Simulation summary

Crystal  Space group  Method  Result
orthorhombic thallium(I) orthovanadate (Tl₃VO₄)  Imm2  r2SCAN+rVV10  total magnetic moment per atom 0.0 μ_B/atom
monoclinic Ti₄La₂O₁₁  P2₁  HSEsol  calculated minimum direct energy gap 3.99 eV; calculated E_g^SOC 3.92 eV; mass density 5.66 g/cc; energy relative to competing phases 98 meV/atom
monoclinic TiNaKCl₆  P2₁  r2SCAN+U+rVV10  mass density 2.41 g/cc; energy relative to competing phases 11 meV/atom
rhombohedral SnAl₃KP₄  R3m  HSE  calculated bandgap energy 1.6 eV